crystal & space group & theory & real part of the dielectric constant at a wavelength of 633 nm & ε$_2$ at 633 nm \\
\hline
MgLa$_2$Sr & No. 71 & DFT (r2SCAN) & -11 & 17 \\
PdRhSb$_4$ & No. 14 & DFT (r2SCAN) & 6.2 & 33 \\
AlNb & No. 123 & DFT (r2SCAN) & -5.1 & 18 \\
InPd$_4$La$_2$Sb$_3$ & No. 115 & DFT (r2SCAN) & 1.5 & 15 \\